DFT results

gas-phase reaction WF5 + NH3 → WF4(NH2) + HF by ωB97M-V → magnitude of the transition state's imaginary frequency 147 cm-1, N-H distance in the transition state (breaking bond) 1.570 Å, W-F distance in the transition state (breaking bond) 2.291 Å, F-H distance in the transition state (forming bond) 1.003 Å, W-N distance in the transition state (forming bond) 2.001 Å
Pb2ZrTiO6 (space group R3m), Y on Pb's site, on the 3a site with 9 O neighbours at a mean 2.77 Å by r2SCAN → distance from the Y atom to its nearest neighbour, O (charge +1) 2.26 Å, displacement of the Y atom from the lattice site (charge +1) 0.33 Å